Task: estimate the rev-vdW-DF2 on r2SCAN+rVV10 geometries result for the reaction Si-CH3 + H2S → Si-SH + CH4 of one molecule with one Si-CH3 bond in porous methylated silica glass (SiCOH) containing two CH3 groups per three Si (modeled by Si$_{27}$C$_{18}$O$_{45}$H$_{54}$) (lowest found in a search over such bonds) (remark: barely checked against measurements; the glass is a bond-switching model; probably about 0.2 eV too low, to judge by coupled cluster on molecules).
Answer: transition-state energy (relative to the free gas and the empty glass) 2.06 eV

Task: estimate the r2SCAN+rVV10 result for the reaction O-H* + SiH2Cl2 → O-SiH2Cl* + HCl (first ligand exchange) on hydroxylated anatase TiO$_2$(001), OH_t density = 4.7 nm⁻² (t = terminal) (1.28 nm² cell) (remark: this method missed its lab check on barriers; other bonds change too; the saddle covers only part of the step).
Answer: transition-state energy (relative to the separated reactants) 0.00 eV and overall barrier (largest rise from any state to a later one, desorption included) 0.65 eV

Q: What does r2SCAN+rVV10 give for the reaction O-AlMeCl* + OH → O-AlCl(OH)* + Me (ligand's substitution by a radical; following O-H* + AlMe2Cl → O-AlMeCl* + CH4; the grafted Al is bonded to one O and one OH of the surface) on OH-terminated α-cristobalite SiO$_2$(101), 4.9 single SiOH/nm² (1.63 nm² cell) (remark: not checked against measurements; a barrierless path may exist; the saddle may be that of another motion)?
A: The transition-state energy (relative to the separated reactants) is -1.46 eV and the reverse barrier (from the adsorbed products) is 0.68 eV.

Task: estimate the r2SCAN+rVV10 result for the reaction Ta-N + NH3 → Ta-NH2 + H-N of one molecule with one Ta-N bond in glassy Ta$_3$N$_5$ (mean over 2 typical bonds) (remark: barely checked against measurements; a learned potential made the glass; probably about 0.2 eV too low, to judge by coupled cluster on molecules; the search is unsure in glasses with a metal; the molecule may have easier ways to react; at some sites the attacked bond doesn't fully break).
Answer: transition-state energy (relative to the free gas and the empty glass) 2.51 eV

Q: What does r2SCAN on r2SCAN+rVV10 geometries give for the reaction Ge-Se + H2 → Ge-H + H-Se of one molecule with one Ge-Se bond in glassy GeSe (at one 2.53 Å bond picked for a low transition state, with the attacked Ge bonded to 2 Se and 1 Ge, and the leaving Se to 2 Ge at an angle of 99° to the bond) (remark: barely checked against measurements; a learned potential made the glass; probably about 0.2 eV too low, to judge by coupled cluster on molecules; the highest of 2 saddles; a higher saddle may lie on the way)?
A: The transition-state energy (relative to the free gas and the empty glass) is 0.93 eV and the activation barrier (from the molecule's lowest state beside the bond) is 0.82 eV.

Task: estimate the r2SCAN on r2SCAN+rVV10 geometries result for the reaction Ti-O + NH3 → Ti-NH2 + H-O of one molecule with one Ti-O bond in glassy TiSi$_2$O$_6$ (at one 1.79 Å bond picked as typical, with the attacked Ti bonded to 4 O, and the leaving O to 1 Si and 1 Ti at an angle of 129° to the bond) (remark: barely checked against measurements; a learned potential made the glass; probably about 0.2 eV too low, to judge by coupled cluster on molecules; the search is unsure in glasses with a metal; the attacked bond doesn't fully break).
Answer: transition-state energy (relative to the free gas and the empty glass) 1.28 eV

Task: estimate the RPBE//r2SCAN+rVV10 result for the etch step I(g) → I (on its neighbour Ge), with the surface's Ge-Ge parted (the first reaction of I• near the Ge-Ge back bond of (*Ge)GeI3; once the site has reacted with 2 HI) on mono-H-terminated Ge(111), one H per top-layer Ge (1.25 nm² cell) (remark: r2SCAN+rVV10 missed its lab check on barriers; a barrierless path may exist; another bond may react more easily; its electronic state is in doubt; semilocal DFT tends to lower or remove radicals' barriers; without the halogen atom's spin-orbit coupling).
Answer: transition-state energy (relative to the separated reactants) -0.09 eV

Q: What does HSE06-D3(BJ)//r2SCAN+rVV10 give for the ligand transfer F* + Hhfac → hfac* + HF, which hands hfac to a top Ga atom (originally bonded to 3 N and 3 F) on GaN(0001), with three F for every four top Ga atoms (1.40 nm² cell) (remark: r2SCAN+rVV10 missed its lab check on barriers; a higher saddle may lie on the way; the polar slab has an unscreened field)?
A: The transition-state energy (relative to the separated reactants) is -1.48 eV.

Q: What does r2SCAN+rVV10 give for the reaction Mg-O + NH3 → Mg-NH2 + H-O of one molecule with one Mg-O bond in glassy MgSiO$_3$ (at one 2.19 Å bond picked as typical, with the attacked Mg bonded to 6 O, and the leaving O to 1 Si and 3 Mg at angles of 90°, 90° and 99° to the bond) (remark: barely checked against measurements; a learned potential made the glass; other bonds change too; probably about 0.2 eV too low, to judge by coupled cluster on molecules; the search is unsure in glasses with a metal; leaves out any barrier to the bond's final parting; a higher saddle may lie on the way)?
A: The transition-state energy (relative to the free gas and the empty glass) is 1.92 eV.

Q: What does rev-vdW-DF2 on r2SCAN+rVV10 geometries give for the reaction Si-N + CH3OH → Si-OCH3 + H-N of one molecule with one Si-N bond in glassy Si$_2$N$_2$O (at one 1.74 Å bond picked for a low product, with the attacked Si bonded to 1 O and 3 N, and the leaving N to 3 Si at angles of 115° and 121° to the bond) (remark: barely checked against measurements; a learned potential made the glass; probably about 0.2 eV too low, to judge by coupled cluster on molecules; the attacked bond doesn't fully break)?
A: The transition-state energy (relative to the free gas and the empty glass) is 1.68 eV.

Task: estimate the r2SCAN on r2SCAN+rVV10 geometries result for the reaction Si-O + H2S → Si-SH + H-O of one molecule with one Si-O bond in organosilicate glass (SiCOH) with 25% of its bridges as Si-CH$_2$-Si (Si$_{32}$C$_{16}$O$_{48}$H$_{32}$ model) (at one 1.62 Å bond picked as typical, with the attacked Si bonded to 4 O, and the leaving O to 2 Si at an angle of 136° to the bond) (remark: barely checked against measurements; the glass is a bond-switching model; probably about 0.2 eV too low, to judge by coupled cluster on molecules; leaves out any barrier to the bond's final parting).
Answer: transition-state energy (relative to the free gas and the empty glass) 2.59 eV and activation barrier (from the molecule's lowest state beside the bond) 1.90 eV

Q: What does HSE06-D3(BJ)//r2SCAN+rVV10 give for the reaction N-H* + Si2Cl6 → N-Si(SiCl3)Cl2* + HCl (first ligand exchange; SiCl3 = trichlorosilyl) on 2×1-reconstructed silicon (100) surface with each dimer capped by one NH$_2$ and one H, every NH$_2$ at the same end along the row (1.18 nm² cell) (remark: r2SCAN+rVV10 missed its lab check on barriers)?
A: The transition-state energy (relative to the separated reactants) is -0.50 eV and the reverse barrier (from the adsorbed products) is 0.74 eV.